Phosphorus substituting for selenium (PSe) (site 2 of 5) in W4Se5Te3 (Cm, monoclinic) (10% P) was studied in r2SCAN+D3(BJ), where its lattice constant a equals 27.51 Å, its lattice constant b equals 3.393 Å, its lattice constant c equals 5.847 Å, its mean distance from the doped site to its 3 nearest neighbours equals 2.385 Å and its change in volume per atom equals -0.665 %.
Within MACE-MPA-0 (machine-learned potential), HgZnSe2(100) (Pna2_1, orthorhombic) (7.2 Å film) is found to have a surface energy of 0.2 J/m².
A neutral Au-on-Te antisite in CsAuTeSe2 (C2/c) (30-atom cell, from the pure elements) was studied in r2SCAN+rVV10+SOC (remark: doubtful: it includes the strain energy of another functional's geometry), where its defect formation energy equals 0.9 eV.
BaPbZr2O6 (R3) was studied in r2SCAN, where its mean electron mass equals 1.30 electron masses.
Within HSE06, Ca2AuGe2(010) (C2/m, monoclinic) (6.6 Å film) is found to have a theoretical band gap of 0.0 eV.
MgNiIn (Pnma) was studied in SevenNet-l3i5 (machine-learned potential), where its bulk modulus equals 67 GPa.
Within SevenNet-0 (machine-learned potential), La2AgAs2S (C2/m, monoclinic) is found to have an energy of formation of -1.2 eV per atom.
YSc4Ni5 (P4/mmm, tetragonal) was studied in r2SCAN, where its volume equals 16 Å³ per atom.
Within LDA, Nb2Mn3Si (P6_3/mmc, hexagonal) (remark: doubtful: it includes the strain energy of another functional's geometry) is found to have an energy of formation of -0.4 eV per atom.
Within HSE12s, Sc6PtSe2(10-10) (P-62m, hexagonal) (19.4 Å film) is found to have a work function of 3.3 eV.
NbAu2 (P6/mmm, hexagonal) was studied in r2SCAN+SOC, where its density of states within about 0.2 eV of the Fermi level equals 0.280 states/eV per atom and its mean Fermi velocity equals 6.719 10⁵ m/s.
Yttrium substituting for scandium (YSc) in Sc2Mn2O7 (Fd-3m, cubic) (1 in 8) was studied in r2SCAN, where its net spin moment of the cell equals 24 μB and its largest spin moment on one atom equals 2.676 μB.
Within PET-OMat-S (machine-learned potential), Hf5ZrP2As2 (Amm2, orthorhombic) (remark: doubtful: it relaxed to a cell whose proportions differ from the given one's by over 8%) is found to have a shear modulus (Hill average) of 37.75 GPa, a Young's modulus (Hill average) of 103.0 GPa, a highest zone-centre vibration of the computed cell of 340.0 cm⁻¹, an energy of mixing from Hf3PAs and Zr3PAs in the Cmcm structure of 6.450 meV/atom, a Poisson's ratio (Hill average) of 0.365 and a longitudinal speed of sound in a polycrystal of 4.197 km/s.
Within rev-vdW-DF2, ZrTi3Se8 (P2/m) is found to have a volume of 22 Å³ per atom.
Within LDA, cadmium substituting for indium (CdIn) (site 2 of 2) in ScIn2GaN4 (R3m, rhombohedral) (1 in 8) (remark: doubtful: it includes the strain energy of another functional's geometry) is found to have a substitution energy of 1.7 eV.
Within PBEsol, Au substituting for Zn in YPdZn (P31m) (1 in 9) is found to have a density of states within about 0.4 eV of the Fermi level of 0.636 states/eV per atom.